First-principles data

β-Si3N4(0001) slab with 6.0 NH2 and 6.0 NH surface sites per nm², reaction Ga-N-H* + AlCl3 → Ga-N-AlCl2* + HCl (next cycle's ligand exchange; following N-H* + GaMe3 → N-GaMe2* + CH4 and then N-GaMe2* + NH3 → N-GaMe(NH2)* + CH4 and then N-GaMe(NH2)* + NH3 → N-Ga(NH2)2* + CH4; the grafted Ga is bonded to one N and one NH2 of the surface), slab area 1.50 nm² per cell | transition-state theory on r2SCAN+rVV10 (remark: this method missed its lab check on barriers; a higher saddle may lie on the way; other bonds change too; the products lie above the transition state) | log10 of the rate constant of crossing the barrier in s⁻¹ (from the adsorbed state, 100 °C): 6.3 | log10 of the rate constant of crossing the barrier in s⁻¹ (from the adsorbed state, 200 °C): 7.8 | log10 of the rate constant of crossing the barrier in s⁻¹ (from the adsorbed state, 300 °C): 8.8 | log10 of the rate constant of crossing the barrier in s⁻¹ (from the adsorbed state, 400 °C): 9.5
a-SiO2 (1.4 free OH nm⁻²), etch step (*O)Si(OH)3 + H2O(g) + H2O(g) → *OH + H2O(g) + Si(OH)4(g) (H2O breaking the last Si-O back bond, with a second H2O as the proton's relay; once the site has reacted with 2 H2O), Si site with initial Si-O bond lengths of 1.62, 1.63, 1.63 and 1.64 Å, cleavage of the 1.64 Å bond, 1.45 nm² surface cell | transition-state theory on r2SCAN+rVV10 (remark: this method missed its lab check on barriers; a higher saddle may lie on the way; one patch of a glass that a learned potential made; one site of one small amorphous model; the barrier may be largely the molecule's release from another site; the products lie above the transition state; the surface is metastable, as it has a lower form) | log10 of the rate constant of crossing the barrier in s⁻¹ (from the adsorbed state, 25 °C): -24.8 | log10 of the rate constant of crossing the barrier in s⁻¹ (from the adsorbed state, 250 °C): -8.5 | log10 of the rate constant of crossing the barrier in s⁻¹ (from the adsorbed state, 600 °C): 0.2